Simulation summary

When CuGe2TiO5 in P3m1 is calculated with PBE (remark: doubtful: it includes the strain energy of another functional's geometry), the enthalpy of formation is -1.38 eV/atom.
When Al3Ga3Ni2Pt2 in Pm (+3% biaxial strain in (001), no Poisson relaxation) is calculated with PBE, the mean density of states in a window of roughly ±0.2 eV centred on E_F is 0.239 states/eV per atom, the ΔE vs. the undeformed cell is 25.28 meV per atom and the mean in-plane stress σ_∥ (positive = tensile) is 8.132 GPa.
When BrK2Na2P in P4mm is calculated with PET-MAD-S 1.6 (machine-learned potential) (remark: without LO-TO splitting), the highest optical phonon frequency at Γ is 259 cm⁻¹.
We ran PBEsol on CaMgO3Zn in P3m1 and found that its lowest optical phonon frequency at Γ (imaginary shown as negative) is 72.31 cm⁻¹.